Calculated properties

rhombohedral Cd7S6Se (R3m); DFT-PBEsol (remark: doubtful); ε_∞ (isotropic average) 6.699; lattice thermal conductivity at room temperature, averaged over x, y and z 7.908 W/m-K; κ_ph(300 K) perpendicular to the c axis 8.109 W/m-K; κ_L,c(300 K) 7.507 W/m-K; Tr(κ_L)/3 at room temperature with zero isotopic mass variance 8.174 W/m-K; polarization-averaged long-wavelength refractive index 2.588
Li2ZnBr2Cl2 (Cmm2); DFT (LDA); ε_∞ (isotropic average) 3.145; polarization-averaged long-wavelength refractive index 1.773